First-principles data

| crystal | symmetry | system | method | result |
|---|---|---|---|---|
| TiTaRu6 | P4/mmm | neutral Ru vacancy (next to 8 Ru, 2 Ta and 2 Ti), 32-atom cell | GGA-PBEsol | average DOS within approximately ±0.4 eV of the Fermi level 1.127 states/eV per atom |
| trigonal SrAgCu₂Sb₂(101̄0) | No. 164 | film 11.4 angstroms in thickness | GGA-PBEsol | average DOS within approximately ±0.2 eV of the Fermi level 0.488 states/eV per atom |